Calculated properties

We ran PBEsol on SrPd2Be2 (I4/mmm) (wavelength: 633, thickness: 10) and found that its minimum principal-axis plasma energy ħω_p,min is 3.21 eV, its reflectance at 633 nm is 71 %, its quasi-static Q_LSPR (−ε1/ε2) at 633 nm is 0.96, its CIE L* is 84, its a* value is 0.00 and its b* is 16.
We ran PBEsol on orthorhombic YAlSi3 (Imma, orthorhombic) (wavelength: 300, thickness: 10) and found that its minimum principal-axis plasma energy ħω_p,min is 5.07 eV, its ωp,mid/ωp,max (principal values) is 0.89, its reflectance at 300 nm is 67 %, its quasi-static Q_LSPR (−ε1/ε2) at 300 nm is 0.85, its CIE L* is 88 and its a* value is 1.
We ran r2SCAN+rVV10 on orthorhombic Ti2O3 (Immm, orthorhombic) and found that its minimum principal-axis plasma energy ħω_p,min is 3.44 eV, its α_sol (flat surface) is 44 %, its quasi-static Q_LSPR (−ε1/ε2) at 633 nm is 0.08, its reflectance at 633 nm is 51 %, its ΔR between polarizations at 633 nm is 70 points and its daylight transmittance at a film thickness of 10 nm is 53 %.
We ran r2SCAN on L12 Cu3Al (Pm-3m) and found that its minimum principal-axis plasma energy ħω_p,min is 9.02 eV.
We ran r2SCAN on CuIn2 (Fm-3m) (wavelength: 633, thickness: 10) and found that its minimum principal-axis plasma energy ħω_p,min is 8.51 eV, its reflectance at 633 nm is 70 %, its quasi-static Q_LSPR (−ε1/ε2) at 633 nm is 0.25, its CIE L* is 91, its a* value is -5 and its b* is -3.
When CsPdH4 (Cmcm) (wavelength: 633, thickness: 10) is calculated with r2SCAN+rVV10, the minimum principal-axis plasma energy ħω_p,min is 0.17 eV, the transparency bandwidth above the lowest plasmon energy is 1.61 eV, the reflectance at 633 nm is 35 %, the quasi-static Q_LSPR (−ε1/ε2) at 633 nm is 0.00, the CIE L* is 53 and the a* value is 19.
When rhombohedral BaCu2Zn (R-3m, rhombohedral) (wavelength: 555, thickness: 10) is calculated with PBEsol, the minimum principal-axis plasma energy ħω_p,min is 3.41 eV, the ωp,mid/ωp,max (principal values) is 1, the reflectance at 555 nm is 59 %, the quasi-static Q_LSPR (−ε1/ε2) at 555 nm is 0.67, the CIE L* is 82 and the a* value is 3.
We ran r2SCAN on triclinic Sr2C7P (P-1, triclinic) (wavelength: 633, thickness: 10) and found that its minimum principal-axis plasma energy ħω_p,min is 0.44 eV, its ωp,mid/ωp,max (principal values) is 0.97, its transparency bandwidth above the lowest plasmon energy is 0.00 eV, its reflectance at 633 nm is 10 %, its quasi-static Q_LSPR (−ε1/ε2) at 633 nm is 0.00 and its CIE L* is 42.